Simulation summary

Ca2Ag2Sn3 (Cmcm) by r2SCAN -> average net Bader charge per Ca atom 1.40 e, average net Bader charge per Ag atom -0.44 e, average net Bader charge per Sn atom -0.64 e
gamma-ZrNiH₃ by r2SCAN -> average net Bader charge per Zr atom 1.84 e, average net Bader charge per Ni atom -0.29 e, average net Bader charge per H atom -0.52 e
CaZn₆Al (P4/mmm) by r2SCAN -> average net Bader charge per Ca atom 1.41 e, average net Bader charge per Zn atom -0.38 e, average net Bader charge per Al atom 0.88 e
VRh₂Pt (Amm2) by r2SCAN -> average net Bader charge per V atom 1.34 e, average net Bader charge per Rh atom -0.33 e, average net Bader charge per Pt atom -0.68 e
ScAgAl (P6̄m2) by r2SCAN -> average net Bader charge per Sc atom 1.50 e, average net Bader charge per Ag atom -1.77 e, average net Bader charge per Al atom 0.27 e
YCr4Fe8 (I4/mmm) by r2SCAN -> average net Bader charge per Y atom 1.67 e, average net Bader charge per Cr atom 0.31 e, average net Bader charge per Fe atom -0.36 e
MgAu12In3 (P4/mmm) by r2SCAN -> average net Bader charge per Mg atom 1.65 e, average net Bader charge per Au atom -0.36 e, average net Bader charge per In atom 0.90 e
SrLuCuSeS₂ (Cmcm) by r2SCAN -> average net Bader charge per Sr atom 1.55 e, average net Bader charge per Lu atom 1.95 e, average net Bader charge per Cu atom 0.34 e, average net Bader charge per Se atom -1.21 e, average net Bader charge per S atom -1.31 e
Pu₂Pd₂In (P4/mbm) by r2SCAN -> average net Bader charge per Pu atom 1.27 e, average net Bader charge per Pd atom -1.12 e, average net Bader charge per In atom -0.31 e
Pd₄Au₄Sn (I4/mmm) by r2SCAN -> average net Bader charge per Pd atom -0.04 e, average net Bader charge per Au atom -0.21 e, average net Bader charge per Sn atom 1.00 e
ordered Hf₀.₅Zr₀.₅Pd₂In (P6̄m2) by r2SCAN -> average net Bader charge per Hf atom 1.78 e, average net Bader charge per Zr atom 1.73 e, average net Bader charge per Pd atom -1.07 e, average net Bader charge per In atom 0.38 e
Mg7Bi5 (C2/m) by r2SCAN+rVV10 -> average net Bader charge per Mg atom 1.52 e, average net Bader charge per Bi atom -2.12 e
YFeGe₂ (P2₁/m) by r2SCAN -> average net Bader charge per Y atom 1.69 e, average net Bader charge per Fe atom -0.21 e, average net Bader charge per Ge atom -0.74 e
Au₂ZnGa (P4/mmm) by r2SCAN -> average net Bader charge per Au atom -0.59 e, average net Bader charge per Zn atom 0.62 e, average net Bader charge per Ga atom 0.55 e
Ti8Zn2C3N3 (P-3m1) by r2SCAN -> average net Bader charge per Ti atom 1.64 e, average net Bader charge per Zn atom -0.91 e, average net Bader charge per C atom -1.90 e, average net Bader charge per N atom -1.86 e
Li₂AgMnCl₆ (P1) by r2SCAN+U -> average net Bader charge per Li atom 0.92 e, average net Bader charge per Ag atom 0.80 e, average net Bader charge per Mn atom 1.52 e, average net Bader charge per Cl atom -0.69 e